Calculated properties

Fe3Sn7 (Im-3m, no. 229), ISPIN = 1 | DFT-r2SCAN | V/N: 19.3 Å³/atom
ZrFeAl (Imma, no. 74) | DFT-r2SCAN | V/N: 16.2 Å³/atom
Li2FePd3 (P4/mmm, no. 123) | DFT-r2SCAN | V/N: 13.3 Å³/atom
Ba7MnAl16O32 (P1, no. 1) | DFT-r2SCAN | V/N: 14.7 Å³/atom
Cr9CoB6 (I4/m, no. 87) | DFT-PBEsol | V/N: 8.8 Å³/atom
Sc3SbS (C2/c) | DFT-r2SCAN | V/N: 21.9 Å³/atom
Co13Ir2 (P-1, no. 2) | DFT-r2SCAN | V/N: 11.5 Å³/atom
Hf2Zr2C3 (C2/m, no. 12) | DFT-r2SCAN | V/N: 14.6 Å³/atom
CaIr2Si (I4_1/amd, no. 141) | DFT-r2SCAN | V/N: 18.1 Å³/atom
Zn2PtO4 (Imma, no. 74) | DFT-r2SCAN | V/N: 11.2 Å³/atom
Zn16Ga8AsO16N7 (Pm, no. 6) | B3LYP | V/N: 12.5 Å³/atom
Cu2SiTe3 (Cc, no. 9) | HSEsol | V/N: 25.4 Å³/atom
VMo4Si3 (I4/mcm, no. 140) | DFT-r2SCAN | V/N: 13.9 Å³/atom
Cu4MnTe4 (I-42m, no. 121) | r2SCAN+rVV10 | V/N: 22.9 Å³/atom
Ag3SnTe3 (P2_1/c, no. 14) | DFT-r2SCAN | V/N: 31.7 Å³/atom
In2TeS4 (I4/m) | DFT-r2SCAN | V/N: 26.7 Å³/atom
Li2CaGeSe4 (I-42m, no. 121) | HSE06+D3 | V/N: 21.5 Å³/atom
Zr8Nb7MoC16 (P-1) | DFT-r2SCAN | V/N: 12.0 Å³/atom
PbTe3 (P2_1/m, no. 11) | optB86b-vdW | V/N: 35.1 Å³/atom
MgSiSb2 (I-42d) | DFT-HSE06 | V/N: 30.1 Å³/atom
Pd4Pt5Al4 (I4/m, no. 87) | DFT-r2SCAN | V/N: 14.6 Å³/atom
KDyTe2 (R-3m) | HSE06+D3 | V/N: 33.1 Å³/atom
InAsSe3 (Cmc2_1, no. 36) | r2SCAN+rVV10 | V/N: 24.7 Å³/atom
La16Ga16O47Se (C2, no. 5) | DFT-HSE06 | V/N: 12.0 Å³/atom
SmIO5 (C2/c, no. 15) | DFT-r2SCAN | V/N: 14.3 Å³/atom
Zr3InS (Cmcm, no. 63) | DFT-r2SCAN | V/N: 21.1 Å³/atom
YAl7N8 (Cm) | DFT-r2SCAN | V/N: 11.3 Å³/atom
BaTiGeSi2O9 (Ama2, no. 40) | DFT-r2SCAN | V/N: 13.8 Å³/atom
Y2Cu2Ge3 (Cmcm) | DFT-r2SCAN | V/N: 18.2 Å³/atom
Ga36AsN35 (P3m1, no. 156) | r2SCANh | V/N: 11.5 Å³/atom
ZrTa2C3 (C2/m, no. 12) | DFT-r2SCAN | V/N: 11.7 Å³/atom
Y12Ni6Ge (Im-3) | DFT-r2SCAN | V/N: 23.8 Å³/atom